With ωB97M-V//r²SCAN+rVV10, we obtain for the etch step (*Si)2(*SiH)SiH + HF(g) → (*Si)2(*SiH)SiF + H2(g) (HF replacing H) on Si(100)-(2×1), with one H on each dimer atom (1.18 nm² cell) (remark: not checked against measurements) an adsorption energy before reaction (negative if bound) of -0.21 eV, a reaction energy (from the separated reactants to the separated products) of -0.94 eV, a reaction energy (from the separated reactants to the adsorbed products, before desorption) of -1.01 eV and a desorption energy of the gaseous product of 0.07 eV.

Calculations on the reaction O-VOCl2* + H2O → O-VOCl(OH)* + HCl (co-reactant's ligand exchange; following O-H* + VOCl3 → O-VOCl2* + HCl; the grafted V is bonded to one O of the surface) on α-cristobalite SiO₂(101) with single silanols (one OH per surface Si) at 4.9 per nm² (1.63 nm² cell) with ωB97M-V//r²SCAN+rVV10 (remark: not checked against measurements) yield an adsorption energy before reaction (negative if bound) of -0.62 eV, a reaction energy (from the separated reactants to the separated products) of 0.17 eV, a reaction energy (from the separated reactants to the separated products, at the best site found) of 0.00 eV, a reaction energy (from the separated reactants to the adsorbed products, before desorption) of -0.27 eV and a desorption energy of the gaseous product of 0.43 eV.

Calculations on the reaction GeCl4(g) → GeCl3* + Cl* (dissociative adsorption; GeCl3 goes to the Ge atom and Cl to the Si atom) at the two atoms of one dimer (bare Si and bare Ge) on otherwise H-covered Si(001) with a (2×1) reconstruction (2.36 nm² cell) with rev-vdW-DF2//r²SCAN+rVV10 (remark: not checked against measurements) yield an adsorption energy before reaction (negative if bound) of -0.43 eV and a reaction energy (from the separated reactants to the product) of -2.87 eV.